First-principles data

Q: What does HSE06 (relaxed in HSE06) give for oxygen vacancy in amorphous mixed In–Ga oxide, metal ratio In:Ga = 1:2 (S8 (180-atom structural model)) (remark: a learned potential made the glass; not checked against measurements; corrected for the glass's own relaxation; a lower path may be missing)?
A: The long-range migration barrier from the lowest-energy site, charge state +2 is 2.04 eV.

Q: What does DD-PBE0 give for H_i in a-In-Ga-Zn-O (In:Ga:Zn = 2:3:1) (S5 (174-atom structural model)) (remark: a learned potential made the glass; the activation energy is too high, to judge by measurements)?
A: The long-range migration barrier from the lowest-energy site, charge state +1 is 1.58 eV.

Q: What does HISS give for oxygen vacancy in amorphous mixed Ga–Zn oxide, metal ratio Ga:Zn = 5:1 (S4 (174-atom structural model)) (remark: a learned potential made the glass; not checked against measurements)?
A: The long-range migration barrier from the lowest-energy site, charge state +2 is 1.46 eV.

Task: estimate the HISS result for a-Ga-Zn-O (Ga:Zn = 1:5) containing an H_i defect (S1 (150-atom structural model)) (remark: a learned potential made the glass; the activation energy is too high, to judge by measurements; the highest saddle's energy is only estimated).
Answer: long-range migration barrier from the lowest-energy site, charge state +1 1.52 eV

Q: What does HSE06 give for a-In-Zn-O (In:Zn = 1:3) containing an H_i defect (S2 (153-atom structural model)) (remark: a learned potential made the glass; the activation energy is too high, to judge by measurements)?
A: The long-range migration barrier from the lowest-energy site, charge state +1 is 1.53 eV.

Task: estimate the DD-PBE0 result for a-In-Ga-O (In:Ga = 3:1) containing an H_i defect (S6 (180-atom structural model)) (remark: a learned potential made the glass; the activation energy is too high, to judge by measurements).
Answer: long-range migration barrier from the lowest-energy site, charge state +1 1.06 eV

Q: What does HSE06 give for H_i in a-In-Ga-Zn-O (In:Ga:Zn = 2:2:1) (S1 (168-atom structural model)) (remark: a learned potential made the glass; the activation energy is too high, to judge by measurements)?
A: The long-range migration barrier from the lowest-energy site, charge state +1 is 1.38 eV.

Q: What does DD-PBE0 give for an O vacancy in amorphous In-Ga-Zn oxide (In:Ga:Zn = 3:2:1) (174-atom sample no. 4) (remark: a learned potential made the glass; not checked against measurements; corrected for the glass's own relaxation; a lower path may be missing)?
A: The long-range migration barrier from the lowest-energy site, charge state +2 is 1.63 eV.

Task: estimate the HSE06 (relaxed in HSE06) result for hydrogen interstitial (H_i) in amorphous In₂O₃ (S2 (180-atom structural model)) (remark: a learned potential made the glass; the activation energy is too high, to judge by measurements).
Answer: long-range migration barrier from the lowest-energy site, charge state +1 1.35 eV

Task: estimate the HISS result for interstitial H in amorphous In-Ga-Zn oxide (In:Ga:Zn = 1:1:2) (162-atom sample no. 1) (remark: a learned potential made the glass; the activation energy is too high, to judge by measurements).
Answer: long-range migration barrier from the lowest-energy site, charge state +1 1.38 eV

Q: What does HISS give for oxygen vacancy in amorphous mixed In–Zn oxide, metal ratio In:Zn = 1:1 (S6 (162-atom structural model)) (remark: a learned potential made the glass; not checked against measurements)?
A: The long-range migration barrier from the lowest-energy site, charge state +2 is 1.26 eV.

Task: estimate the HISS result for H_i in a-In-Ga-Zn-O (In:Ga:Zn = 2:1:3) (S4 (162-atom structural model)) (remark: a learned potential made the glass; the activation energy is too high, to judge by measurements; the highest saddle's energy is only estimated).
Answer: long-range migration barrier from the lowest-energy site, charge state +1 1.43 eV

Q: What does HSE06 give for oxygen vacancy in amorphous mixed In–Ga oxide, metal ratio In:Ga = 1:5 (S7 (180-atom structural model)) (remark: a learned potential made the glass; not checked against measurements)?
A: The long-range migration barrier from the lowest-energy site, charge state +2 is 1.31 eV.

Task: estimate the r2SCAN result for oxygen vacancy in amorphous mixed Ga–Zn oxide, metal ratio Ga:Zn = 1:2 (S7 (156-atom structural model)) (remark: a learned potential made the glass; not checked against measurements; corrected for the glass's own relaxation).
Answer: long-range migration barrier from the lowest-energy site, charge state +2 1.45 eV

Task: estimate the HSE06 (relaxed in HSE06) result for O-vacancy defect in a-In-Ga-Zn-O of metal composition In:Ga:Zn = 1:3:6 (atomic) (S5 (154-atom structural model)) (remark: a learned potential made the glass; not checked against measurements).
Answer: long-range migration barrier from the lowest-energy site, charge state +2 1.54 eV

Task: estimate the HSE06 result for oxygen vacancy in amorphous mixed Ga–Zn oxide, metal ratio Ga:Zn = 1:1 (S3 (162-atom structural model)) (remark: a learned potential made the glass; not checked against measurements).
Answer: long-range migration barrier from the lowest-energy site, charge state +2 1.62 eV

Q: What does HSE06 (relaxed in HSE06) give for O-vacancy defect in a-In-Ga-Zn-O of metal composition In:Ga:Zn = 5:1:6 (atomic) (S1 (162-atom structural model)) (remark: a learned potential made the glass; not checked against measurements; the highest saddle's energy is only estimated)?
A: The long-range migration barrier from the lowest-energy site, charge state +2 is 1.24 eV.

Q: What does HSE06 give for O-vacancy defect in a-In-Ga-Zn-O of metal composition In:Ga:Zn = 4:1:1 (atomic) (S6 (174-atom structural model)) (remark: a learned potential made the glass; not checked against measurements)?
A: The long-range migration barrier from the lowest-energy site, charge state +2 is 1.11 eV.

Task: estimate the DD-PBE0 result for O-vacancy defect in a-In-Ga-Zn-O of metal composition In:Ga:Zn = 2:1:2 (atomic) (mean of the samples) (remark: a learned potential made the glass; not checked against measurements).
Answer: long-range migration barrier from the lowest-energy site, charge state +2 1.44 eV

Task: estimate the HSE06 (relaxed in HSE06) result for O-vacancy defect in a-In-Ga-Zn-O of metal composition In:Ga:Zn = 1:1:4 (atomic) (S3 (156-atom structural model)) (remark: a learned potential made the glass; not checked against measurements; the highest saddle's energy is only estimated).
Answer: long-range migration barrier from the lowest-energy site, charge state +2 1.48 eV

Task: estimate the r2SCAN result for hydrogen interstitial (H_i) in amorphous InGaZnO₄ (S4 (168-atom structural model)) (remark: a learned potential made the glass; the activation energy is too high, to judge by measurements).
Answer: long-range migration barrier from the lowest-energy site, charge state +1 1.42 eV

Q: What does HISS give for H_i in a-In-Ga-Zn-O (In:Ga:Zn = 1:4:1) (S5 (174-atom structural model)) (remark: a learned potential made the glass; the activation energy is too high, to judge by measurements; the highest saddle's energy is only estimated)?
A: The long-range migration barrier from the lowest-energy site, charge state +1 is 1.63 eV.

Task: estimate the HSE06 (relaxed in HSE06) result for H_i in a-In-Ga-Zn-O (In:Ga:Zn = 3:1:1) (S1 (168-atom structural model)) (remark: a learned potential made the glass; the activation energy is too high, to judge by measurements).
Answer: long-range migration barrier from the lowest-energy site, charge state +1 1.29 eV

Q: What does r2SCAN give for oxygen vacancy in amorphous Ga₂O₃ (S2 (180-atom structural model)) (remark: a learned potential made the glass; not checked against measurements)?
A: The long-range migration barrier from the lowest-energy site, charge state +2 is 1.85 eV.

Q: What does HSE06 give for H_i in a-In-Ga-Zn-O (In:Ga:Zn = 2:1:1) (S5 (171-atom structural model)) (remark: a learned potential made the glass; the activation energy is too high, to judge by measurements)?
A: The long-range migration barrier from the lowest-energy site, charge state +1 is 1.66 eV.

Q: What does r2SCAN give for an O vacancy in amorphous In-Ga oxide (In:Ga = 1:1) (180-atom sample no. 3) (remark: a learned potential made the glass; not checked against measurements; corrected for the glass's own relaxation)?
A: The long-range migration barrier from the lowest-energy site, charge state +2 is 1.76 eV.

Q: What does HSE06 give for a-In-Zn-O (In:Zn = 5:1) containing an H_i defect (S5 (174-atom structural model)) (remark: a learned potential made the glass; the activation energy is too high, to judge by measurements)?
A: The long-range migration barrier from the lowest-energy site, charge state +1 is 1.42 eV.

Q: What does r2SCAN give for H_i in a-In-Ga-Zn-O (In:Ga:Zn = 1:3:2) (S2 (168-atom structural model)) (remark: a learned potential made the glass; the activation energy is too high, to judge by measurements)?
A: The long-range migration barrier from the lowest-energy site, charge state +1 is 1.33 eV.

Q: What does DD-PBE0 give for H_i in a-In-Sn-Zn-O (In:Sn:Zn = 3:1:2) (S4 (145-atom structural model)) (remark: a learned potential made the glass; the activation energy is too high, to judge by measurements)?
A: The long-range migration barrier from the lowest-energy site, charge state +1 is 1.13 eV.

Task: estimate the HISS result for an O vacancy in amorphous In-Ga-Zn oxide (In:Ga:Zn = 5:1:3) (168-atom sample no. 5) (remark: a learned potential made the glass; not checked against measurements).
Answer: long-range migration barrier from the lowest-energy site, charge state +2 1.27 eV

Task: estimate the HISS result for interstitial H in amorphous In-Zn oxide (In:Zn = 2:1) (168-atom sample no. 6) (remark: a learned potential made the glass; the activation energy is too high, to judge by measurements).
Answer: long-range migration barrier from the lowest-energy site, charge state +1 1.17 eV

Task: estimate the HSE06 result for O-vacancy defect in a-In-Ga-Zn-O of metal composition In:Ga:Zn = 3:1:2 (atomic) (S6 (168-atom structural model)) (remark: a learned potential made the glass; not checked against measurements; corrected for the glass's own relaxation; a lower path may be missing).
Answer: long-range migration barrier from the lowest-energy site, charge state +2 1.43 eV